DD-RSH-CAM with spin-orbit coupling gives AlAu₂P₃S₁₂ in P4̄2m, tetragonal a calculated band gap Eg of 2.67 eV.
r²SCAN gives GaIn₂Mg in R3m, rhombohedral a formation energy of -0.09 eV atom⁻¹.
r²SCAN gives O₄TiTl₄ in P1̄, triclinic a formation energy of -1.57 eV atom⁻¹.
r²SCAN+rVV10 gives AlAs₂Ti in Cmc2₁, orthorhombic a maximum on-site magnetic moment of 0.35 Bohr magnetons, a magnetic polarization J of 0.00 T, an unsigned degree of spin polarisation at EF of 0.00 % and a FM stabilisation energy against the most favourable competing order of -11 meV per magnetic atom.
HSE06 gives Br₄LiSb in P2/m, monoclinic a calculated band gap Eg of 2.42 eV.
PBEsol gives IrRuSn₆ in P4/n, tetragonal a density ρ of 9.47 g/cm³ and an electronic density of states at the Fermi level N(EF) of 0.38 per eV per atom.
r²SCAN gives O₂PtZn in P4₂/mmc, tetragonal a density ρ of 9.79 g/cm³, an energy above the convex hull of competing phases of 98 meV/atom and a crystal binding energy relative to isolated atoms of 4.19 eV atom⁻¹.
r²SCAN gives LaAu2InO4 in Cmcm a calculated lowest direct bandgap of 1.72 eV.
r²SCAN gives N₂SiTi₄ in Cmcm, orthorhombic a compression modulus of 206 GPa.
G0W0 from r²SCAN (with r²SCAN's spin-orbit coupling added) gives BaHfSe₃ in Pnma, orthorhombic a calculated direct bandgap Eg,dir (G0W0 with SOC) of 1.37 eV and a calculated Eg,dir − Eg (G0W0+SOC) of 0.00 eV.
r²SCAN+U predicts that AlFe₅Mo₂O₁₂ in R3, rhombohedral has a density ρ of 5.50 g/cm³.
r²SCAN gives Li₄O₄Ta in I4/m, tetragonal a compression modulus of 82 GPa.
a learned potential, on a structure that the potential relaxed and DFT didn't gives BLiO₁₂Si₅ in P1, triclinic a MLIP-relaxed volume (no DFT relaxation) of 12.07 Å³ per atom, a formation energy from a machine-learning potential on its own relaxed structure without DFT relaxation of -3.053 eV atom⁻¹ and a MLIP energy above competing phases (MLIP-relaxed structure, no DFT relaxation) of 38 meV/atom.
r²SCAN+U gives FeO₆RuSr₂ in P2₁/c, monoclinic a volume per atom of 12.1 Å³ per atom.
r²SCAN+rVV10 gives the (100) surface of Hg3Cd4Te6I2 in Cm a surface energy σ of 0.30 J m⁻².
r²SCAN predicts that GeO₆Zr₂ in P2₁/c, monoclinic has a calculated band gap Eg of 4.37 eV.